Task: estimate the HSE06 on r2SCAN geometries result for an O atom (bonded to 4 In; 3.46 Å from the defect) at an O vacancy holding one H (charge -1; as H on metal; the missing O was bonded to 4 In; nearest metals In at 1.7 Å, In at 2.3 Å, In at 2.4 Å, In at 2.7 Å and In at 3.2 Å) in amorphous In-Ga mixed oxide with a molar In-to-Ga ratio of 3:1 (remark: such values missed their lab check; a learned potential made the glass; it may ionize in a larger cell; metals trap two of the electrons, and in HSE06 such forms are almost never as stable as charge +1; the sign means little, as η is near 1).
Answer: ¹⁷O quadrupole coupling constant (C_Q) 2.25 MHz